First-principles data

Formula  Symmetry  System  Method  Remark  Result
lanthanum ruthenium telluride La3RuTe  #12  iodine dopant on a tellurium site, 1 in 6  HSE06 hybrid DFT  doubtful: the cells may differ in a second way, such as a distortion that only some of them made, so their differences needn't come from the stated change  D(E) averaged from about 0.4 eV below to about 0.4 eV above E_F 0.559 states/eV per atom
BaAgZn2 intermetallic  #166  -  HSE06 hybrid DFT  -  D(E) averaged from about 0.4 eV below to about 0.4 eV above E_F 0.558 states/eV per atom
mercury barium copper oxide HgBa2CuO4  #123  -  PBEsol+D3(BJ)  -  D(E) averaged from about 0.4 eV below to about 0.4 eV above E_F 0.106 states/eV per atom
AgAl7  Fm-3m  -  HSE06 hybrid DFT  -  D(E) averaged from about 0.4 eV below to about 0.4 eV above E_F 0.301 states/eV per atom
Lu8CNO6  #225  -  WC  -  D(E) averaged from about 0.4 eV below to about 0.4 eV above E_F 0.271 states/eV per atom
ordered Ta0.375Nb0.625As0.375P0.625  #1  bismuth dopant on a phosphorus site (next to 6 Nb), 1 in 10  DFT (PBEsol)  -  D(E) averaged from about 0.4 eV below to about 0.4 eV above E_F 0.247 states/eV per atom
Ti8C5O3  R-3m  neutral Ti vacancy (next to 4 C and 2 O), 32-atom cell  HSE06 hybrid DFT  -  D(E) averaged from about 0.4 eV below to about 0.4 eV above E_F 0.234 states/eV per atom
yttrium copper selenide Y8CuSe7  #139  -  DFT (PBEsol)  -  D(E) averaged from about 0.4 eV below to about 0.4 eV above E_F 0.479 states/eV per atom
ScHfSb  P4/nmm  neutral Sc interstitial, 24-atom cell  TM  -  D(E) averaged from about 0.4 eV below to about 0.4 eV above E_F 0.832 states/eV per atom
SrScPd2Al intermetallic  #119  -  DFT (PBEsol)  -  D(E) averaged from about 0.4 eV below to about 0.4 eV above E_F 0.707 states/eV per atom
CaRu2Ga3 intermetallic  #63  gold dopant on a ruthenium site, 1 in 8  r2SCAN meta-GGA  -  D(E) averaged from about 0.4 eV below to about 0.4 eV above E_F 0.512 states/eV per atom
CrCoPt2 intermetallic  #123  neutral cobalt on the platinum site, 32-atom cell  DFT (PBEsol)  doubtful  D(E) averaged from about 0.4 eV below to about 0.4 eV above E_F 1.065 states/eV per atom; spin polarization near the Fermi level 77.82 %; total spin moment m_s of the cell 7.873 μB; maximum local spin moment 2.635 μB
Hf2TiNi intermetallic  #123  -  optB88-vdW  -  D(E) averaged from about 0.4 eV below to about 0.4 eV above E_F 1.066 states/eV per atom
calcium ruthenium carbide CaRuC  #129  -  WC  -  D(E) averaged from about 0.4 eV below to about 0.4 eV above E_F 0.467 states/eV per atom
ordered Ba2IrAl0.75Ga0.25  #160  -  r2SCAN meta-GGA  -  D(E) averaged from about 0.4 eV below to about 0.4 eV above E_F 0.895 states/eV per atom; ΔE_mix vs. R3m Ba2IrAl and R3m Ba2IrGa -0.535 meV/atom
ReMo3S4Se4  #25  neutral hydrogen interstitial defect, 24-atom cell  DFT-LDA  -  D(E) averaged from about 0.4 eV below to about 0.4 eV above E_F 0.416 states/eV per atom